Calculated properties

HSE06 ΔSCF on r2SCAN+rVV10 geometries run on a-HfO₂ functionalized with OH at 6.7 groups/nm², Hf atom (in Cl2HHfO; bonded to O and 2 Cl, and to 2 O of the surface) of the adsorbed product of the step O-HfCl3* + H2O → O-HfCl2(OH)* + HCl (earlier: HfCl4 binds at O-H and loses Cl as HCl), surface coverage 0.84 nm⁻² (remark: its lab check passed, but had no case like this; one small patch, and a learned potential made the glass; its calibration, in a metal, may not carry over; the product may have lower forms; less sure for a transition metal in a compound) finished: Hf 4f7/2 core ionization energy (relative to the vacuum level of the surface with no adsorbate, calibrated using one experimental peak) = 21.27 eV